Within r2SCAN+rVV10, Rb₃Ba₂NpSe₆ (C2/m) is found to have an occupied Np 5f band center relative to the valence band maximum of -0.87 eV, a selenium 4p occupation number per atom of 5.0 and an occupied Se 4p band center relative to the valence band maximum of -1.19 eV.

Within r²SCAN, filled skutterudite PrRu₄Sb₁₂ is found to have an optical dielectric constant (real part, 633 nm) of 17 and an imaginary part of the dielectric function at 633 nm of 19.

Ca₃FeAlZr₂SiO₁₂ (I-42d) was studied in r2SCAN+U, where its electric field gradient (EFG) Vzz at iron nuclei equals -6.17 ×10²¹ V/m², its asymmetry parameter η of the Fe EFG tensor equals 0.42, its electric field gradient (EFG) Vzz at aluminum nuclei equals -1.63 ×10²¹ V/m², its asymmetry parameter η of the Al EFG tensor equals 0.46, its magnitude of CQ(Al) equals 5.77 MHz and its maximum aluminum nuclear quadrupole resonance (NQR) frequency equals 1.67 MHz.

Within r²SCAN, Ca₂NiSi₂ (C2/m) is found to have a Ca 3d partial density of states at the Fermi level per eV per Ca atom of 0.36, a Ni 3d partial density of states at the Fermi level per eV per Ni atom of 0.58 and a Si 3p partial density of states at the Fermi level per eV per Si atom of 0.50.

La₂GeB₂O₈ (Pbcn) was studied in r²SCAN, where its magnitude of CQ(Ge) equals 25.3 MHz, its maximum germanium nuclear quadrupole resonance (NQR) frequency equals 4.21 MHz, its electric field gradient (EFG) Vzz at boron nuclei equals -0.64 ×10²¹ V/m², its asymmetry parameter η of the B EFG tensor equals 0.44, its magnitude of CQ(B) equals 0.630 MHz and its maximum boron nuclear quadrupole resonance (NQR) frequency equals 0.325 MHz.

Within r2SCAN+rVV10, Ni₂AsSe₂ (P6₃/mmc) is found to have a nickel 3d occupation number per atom of 8.7, an occupied Ni 3d band centre relative to EF of -2.50 eV, an arsenic 4s occupation number per atom of 1.7, an occupied As 4s band centre relative to EF of -11.75 eV, an arsenic 4p occupation number per atom of 3.5 and an occupied As 4p band centre relative to EF of -4.53 eV.

Nd[B(OH)₄](SO₄)·2H₂O (P2₁/m) was studied in r2SCAN+rVV10 (remark: 4f levels left out), where its calculated Eg equals 6.07 eV.

Within r²SCAN, Cs₂Ac₂Ti₃O₁₀ (I4/mmm) is found to have a titanium 3d occupation number per atom of 2.0, an occupied Ti 3d band center relative to the valence band maximum of -2.72 eV, an oxygen 2p occupation number per atom of 4.9 and an occupied O 2p band center relative to the valence band maximum of -1.85 eV.